Computed values

Task: estimate the transition-state theory on r²SCAN+rVV10 (no better than guessing on published processes) result for the initial uptake of Mo(CO)6 after the inhibitor acetylacetone (enol) (100 Pa; a full layer wherever it stays) on bare W(110) versus amorphous Si$_{3}$N$_{4}$ with 4.3 NH$_{2}$ and 4.3 NH per nm² (gas-phase precursor at a pressure of 10 Pa) (remark: this method missed its lab check on sticking probabilities; first steps on ideal surfaces, not a film's selectivity; one patch of a glass that a learned potential made; the slab has a lower form; this approach missed its lab check on selectivity; uptake on W(110) is rough).
Answer: log10 of the uptake rate on W(110) over that on Si3N4 (150 °C) -10.2 and log10 of the uptake rate on W(110) over that on Si3N4 (250 °C) -8.9